Simulation summary

| formula | space group | case | functional | remark | substitutional energy [eV] |
|---|---|---|---|---|---|
| RhRu3Y4 | P4/mmm | Co replacing Ru (site 2 of 3), 1 in 12 | HSE06 | - | 1.0 |
| AlCuSTe | I212121 | Sn replacing Al, 1 in 8 | N12 | doubtful: it includes the strain energy of another functional's geometry | 1.5 |
| W3V2Ta | P4/mmm | Re replacing W (next to 8 V and 6 W), 1 in 12 | r2SCAN-L | doubtful: it includes the strain energy of another functional's geometry | -0.8 |
| SnMg2SiAs4 | I-4 | Ga replacing Mg (site 2 of 2), 1 in 10 | r2SCAN | - | 1.8 |
| Li2MgCoF6 | R3 | Pb substituting for Li (6-fold site), 1 in 8 | r2SCAN | - | 4.9 |
| CrIr3 | Pm-3m | Ru substituting for Cr, 1 in 8 | r2SCAN | doubtful | 0.8 |
| CoIrMn2Ti2Ge2 | P-4m2 | Fe replacing Co, 1 in 4 | PBEsol | - | 0.0 |
| ordered HgS0.4Te0.6 | I-4m2 | As replacing S, 1 in 10 | LDA | doubtful: it includes the strain energy of another functional's geometry | 1.2 |